First-principles data

Task: estimate the r²SCAN result for a (0001)-oriented surface of PbAl2O(BO3)2 [R32] (remark: may be polar).
Answer: surface formation energy 1.9 J m-2

Task: estimate the r²SCAN result for a (321)-oriented surface of A15 V3Ir [Pm-3n].
Answer: surface formation energy 3.4 J m-2

Q: What does r²SCAN give for SrCeH5 [Cc]?
A: The volumetric mass density is 4.34 g/cm³, the E_compound − E_competing phases is 10 meV atom⁻¹ and the E_coh per atom is 3.14 eV per atom.

Q: What does r²SCAN give for lithium at an interstitial site (Li_i) in BaIn2 [Imma]?
A: The binding energy E_b of one inserted Li atom is -0.89 eV, the intercalation voltage for one added Li atom is -0.89 V, the volume occupied by a single inserted Li atom is 27.8 Å3 and the change in total magnetic moment of the cell on adding one Li atom is 0.00 μB.